Computed values

amorphous HfO2 with 6.7 F per nm², ligand transfer F* + Al(CH3)3 → CH3* + AlF(CH3)2, which hands CH3 to a top Hf atom (originally bonded to 5 F and 1 O), 1.19 nm² cell by rev-vdW-DF2//r²SCAN+rVV10 (remark: not checked against measurements; one patch of a glass that a learned potential made; the surface is metastable, as it has a lower form) => pre-reaction adsorption energy, negative for a bound state -0.96 eV, net reaction energy including product desorption, relative to the separated reactants 0.17 eV, reaction energy from the separated reactants to the adsorbed products, before desorption -1.21 eV, desorption energy of the volatile product 1.37 eV
H-covered 4H-SiC(0001) with one adatom bound to each topmost Si, etch step (*C)SiH3 + H(g) → *C• + SiH4(g) (H• breaking the last Si-C back bond, from the Si side; once the site has reacted with 2 H2), supercell cross-section 0.98 nm² by rev-vdW-DF2//r²SCAN+rVV10 (remark: not checked against measurements; on the hexagonally stacked one of this polytype's two terraces) => pre-reaction adsorption energy (negative = favorable) -0.08 eV
hydroxylated β-Ga2O3(010), with 5.8 terminal OH and 5.8 bridging OH per nm², reaction (O)2GaEt* + H2O → (O)2Ga(OH)* + C2H6 (co-reactant's ligand exchange; following O-H* + GaEt3 → O-GaEt2* + C2H6 and then O-H* + O-GaEt2* → (O)2GaEt* + C2H6; the grafted Ga is bonded to two O and two OH of the surface), 1.37 nm² cell by ωB97M-V//r²SCAN+rVV10 (remark: not checked against measurements) => adsorption energy prior to reaction, negative for binding -1.13 eV, overall reaction energy, from separated reactants to separated products -0.44 eV, E(separated products, best site found) − E(separated reactants) -0.82 eV, reaction energy from separated reactants to adsorbed products, before desorption -0.84 eV, desorption energy of the gas-phase product 0.39 eV
H-covered Si(110), reaction Ga(CH3)3(g) + H* → Ga(CH3)2* + CH4(g) (exchange with a surface group; the two bonds swap partners) at a surface Si atom, 1.25 nm² cell by r²SCAN+rVV10 (remark: not checked against measurements) => adsorption energy prior to reaction (negative values indicate binding) -0.42 eV, energy of the separated products relative to the separated reactants -0.86 eV, reaction energy from isolated reactants to adsorbed products (before desorption) -0.98 eV, E_des of the gas-phase product 0.12 eV
bare alpha-MoO3(010), ligand transfer O* + Hhfac → O-H* + hfac*, which hands hfac to a top Mo atom (originally bonded to 6 O), 1.29 nm^2 surface supercell by r²SCAN+rVV10 (remark: not checked against measurements; the slab may be too thin) => pre-reaction adsorption energy, negative for a bound state -0.42 eV
GaN(0001), with three Cl for every four top Ga atoms, etch step *GaCl2 + HF(g) → *GaCl2-F + H (on 1 N) (HF splitting its H-F bond), 1.05 nm^2 surface supercell by HSE06-D3(BJ)//r²SCAN+rVV10 (remark: not checked against measurements; the polar slab has an unscreened field) => pre-reaction adsorption energy, negative for a bound state -0.39 eV
Ge(100)-(2×1), with one H on each dimer atom, etch step (*Ge)2(*GeH)GeF + HCl(g) → (*Ge)2GeClF + *GeH2 (HCl breaking the Ge-Ge dimer bond), 1.28 nm² cell by HSE06-D3(BJ)//r²SCAN+rVV10 with a ωB97M-V cluster correction (remark: not checked against measurements) => pre-reaction adsorption energy (negative = favorable) -0.33 eV, reaction energy ΔE_r (product relative to isolated reactants) -0.81 eV
clean Si(001)-2×1, with one As atom just under the site, reaction SiH3CH3(g) → SiH2CH3* + H* (dissociative adsorption) at the two atoms of one dimer (bare Si and bare Si), 2.36 nm² cell by RPBE//r²SCAN+rVV10 (remark: not checked against measurements; its electronic state is in doubt) => adsorption energy prior to reaction, negative for binding 0.14 eV, ΔE_rxn from the separated reactants to the product -1.44 eV
Si0.5Ge0.5(100)-(2×1) with one Cl per dimer atom, etch step (*Ge)(*Si)SiCl2 + HCl(g) → (*Si)SiCl3 + *GeH (HCl breaking the Si-Ge back bond; once the site has reacted with 1 HCl), 1.22 nm^2 surface supercell by RPBE//r²SCAN+rVV10 (remark: not checked against measurements; includes the strain of a crowded layer; one random arrangement of the alloy) => pre-reaction adsorption energy, negative for a bound state 0.08 eV, ΔE_rxn (separated reactants → product, most favourable site found) 0.45 eV
clean mixed-dimer GaP(001)-(2×4) surface, reaction SiH4(g) → SiH3* + H* (dissociative adsorption; SiH3 goes to the P atom and H to the Ga atom) at the two atoms of one dimer (bare Ga and bare P), periodic surface cell, 2.36 nm² by r²SCAN+rVV10 (remark: not checked against measurements) => adsorption energy prior to reaction, negative for binding -0.25 eV, ΔE_rxn from the separated reactants to the product -0.91 eV
bare siloxane-terminated α-quartz SiO2(0001), reaction MeOH → OMe* + H* (dissociative adsorption), slab area 1.44 nm² per cell by RPBE//r²SCAN+rVV10 (remark: not checked against measurements) => adsorption energy prior to reaction (negative values indicate binding) 0.07 eV, reaction energy (from the separated reactants to the product, at the best site found) 2.62 eV
clean (10-10) face of AlN, reaction AlCl3(g) → AlCl2* + Cl* (dissociative adsorption; AlCl2 goes to the N atom and Cl to the Al atom) at two bonded surface atoms (bare Al and bare N), periodic surface cell, 1.23 nm² by rev-vdW-DF2//r²SCAN+rVV10 (remark: not checked against measurements) => adsorption energy prior to reaction, negative for binding -3.97 eV, ΔE_rxn from the separated reactants to the product -4.07 eV
clean In-adatom InN(0001)-(2×2) surface, reaction H2O(g) → OH* + H* (dissociative adsorption; OH goes to the In rest atom and H to the In adatom) at an adatom and the nearest rest atom (bare In and bare In), periodic surface cell, 1.30 nm² by HSE06-D3(BJ)//r²SCAN+rVV10 (remark: not checked against measurements) => adsorption energy prior to reaction, negative for binding -1.02 eV
anatase TiO2(101) covered with 10.3 F per nm², ligand transfer F* + Si(CH3)4 → CH3* + SiF(CH3)3, which hands CH3 to a top Ti atom (originally bonded to 4 O and 2 F), 1.16 nm^2 surface supercell by r²SCAN+rVV10 (remark: not checked against measurements) => pre-reaction adsorption energy, negative for a bound state -0.35 eV, net reaction energy including product desorption, relative to the separated reactants 0.31 eV, reaction energy from the separated reactants to the adsorbed products, before desorption -0.07 eV, desorption energy of the volatile product 0.37 eV
rutile-structured SnO2(110) after surface fluorination to 9.3 F/nm², ligand transfer F* + SiCl4 → Cl* + SiFCl3, which hands Cl to a top Sn atom (originally bonded to 5 O and 1 F), 1.29 nm^2 surface supercell by RPBE//r²SCAN+rVV10 (remark: not checked against measurements; sensitive to the slab's thickness) => pre-reaction adsorption energy, negative for a bound state 0.29 eV, net reaction energy including product desorption, relative to the separated reactants -0.54 eV, reaction energy from the separated reactants to the adsorbed products, before desorption -0.29 eV, desorption energy of the volatile product -0.25 eV
β-Si3N4(0001) surface with 6.0 NH2 groups and 6.0 NH groups per nm², etch step (*N)SiF3 + H2(g) → *NH + SiHF3(g) (H2 breaking the last Si-N back bond; once the site has reacted with 2 HF; the site also has a dative bond), supercell cross-section 1.50 nm² by HSE06-D3(BJ)//r²SCAN+rVV10 with a CCSD(T) cluster correction (remark: not checked against measurements; the reference surface relaxed to a lower form) => pre-reaction adsorption energy (negative = favorable) -0.08 eV, energy of the separated products relative to the separated reactants 0.67 eV, reaction energy from separated reactants to adsorbed products 0.17 eV, desorption energy E_des of the volatile product 0.51 eV
amorphous Al2O3 surface bearing 7.2 OH per square nanometre, etch step HF(g) → F (on 1 Al) + H (on 1 O) (HF splitting its H-F bond, starting over Al and O), 1.11 nm^2 surface supercell by RPBE//r²SCAN+rVV10 (remark: not checked against measurements; one patch of a glass that a learned potential made; the surface is metastable, as it has a lower form) => pre-reaction adsorption energy, negative for a bound state -0.62 eV, ΔE from the separated reactants to the product -0.60 eV, relative energy of the most energetically favourable product found for the same dissociation (separated reactants taken as zero, bonding possibly unlike that in the equation) -0.96 eV
bare (10-10) surface of wurtzite ZnO, reaction Hf(NEtMe)4 → Hf(NEtMe)3* + NEtMe* (dissociative adsorption), periodic surface cell, 1.34 nm² by RPBE//r²SCAN+rVV10 (remark: not checked against measurements) => adsorption energy prior to reaction, negative for binding -0.40 eV, reaction energy ΔE, separated reactants → product, at the most favorable site found -0.91 eV
fluorinated monoclinic ZrO2(-111), with 18.0 F per nm², ligand transfer F* + GeCl4 → Cl* + GeFCl3, which hands Cl to a top Zr atom (originally bonded to 5 F and 3 O), 1.33 nm² cell by r²SCAN+rVV10 (remark: not checked against measurements; the starting site has a lower form; the surface is metastable, as it has a lower form) => pre-reaction adsorption energy, negative for a bound state -0.48 eV, net reaction energy including product desorption, relative to the separated reactants 0.48 eV, reaction energy from the separated reactants to the adsorbed products, before desorption 0.28 eV, desorption energy of the volatile product 0.19 eV
zinc-blende ZnS(110), with one H2S for each top Zn, a third of them split into SH and H, reaction S-H* + Hf(NMe2)4 → S-Hf(NMe2)3* + HNMe2 (first ligand exchange), periodic surface cell, 1.22 nm² by HSE06-D3(BJ)//r²SCAN+rVV10 (remark: not checked against measurements; the reference surface relaxed to a lower form) => adsorption energy prior to reaction, negative for binding -0.94 eV, overall reaction energy, from separated reactants to separated products -1.52 eV, E(separated products, best site found) − E(separated reactants) -1.63 eV, reaction energy from separated reactants to adsorbed products, before desorption -2.07 eV, desorption energy of the gas-phase product 0.55 eV
bare TiN(100) surface, reaction SiMe2(NMe2)2 → SiMe2(NMe2)* + NMe2* (dissociative adsorption), periodic surface cell, 1.16 nm² by RPBE//r²SCAN+rVV10 (remark: not checked against measurements; its electronic state is in doubt) => adsorption energy prior to reaction, negative for binding 0.90 eV, reaction energy ΔE, separated reactants → product, at the most favorable site found 0.81 eV
bare W(110), reaction SiMe3(NMe2) → SiMe3* + NMe2* (dissociative adsorption), 1.13 nm² cell by RPBE//r²SCAN+rVV10 (remark: not checked against measurements) => adsorption energy prior to reaction, negative for binding 0.54 eV, ΔE_rxn from the separated reactants to the product -0.32 eV
(111) facet of SrF2, ligand transfer F* + Al(CH3)3 → CH3* + AlF(CH3)2, which hands CH3 to a top Sr atom (originally bonded to 7 F), 1.29 nm^2 surface supercell by ωB97M-V//r²SCAN+rVV10 (remark: not checked against measurements) => pre-reaction adsorption energy, negative for a bound state -1.73 eV
HfF4(100), ligand transfer F* + B(CH3)3 → CH3* + BF(CH3)2, which hands CH3 to a top Hf atom (originally bonded to 6 F), 1.52 nm² cell by rev-vdW-DF2//r²SCAN+rVV10 (remark: not checked against measurements) => pre-reaction adsorption energy, negative for a bound state -0.24 eV, net reaction energy including product desorption, relative to the separated reactants 0.73 eV, reaction energy from the separated reactants to the adsorbed products, before desorption 0.12 eV, desorption energy of the volatile product 0.61 eV